Computed values

Crystal & Case & Functional & Remark & avg. segregation energy per anti-site atom (ref. substitutional site in bulk RuAl, negative = attractive) [eV] \\
\hline
Σ75 (3 -4 0)/(2 -11 10) asymmetric GB (52.2°) of CsCl-type RuAl with Al occupying Ru sites & minimum-energy configuration among those tested, 1.5 antisite atoms/nm² & r2SCAN & not checked against measurements & -1.22 \\